First-principles data

ZnPt2MgBa (I-4m2, no. 119)
functional: TM
E_f: -0.55 eV atom⁻¹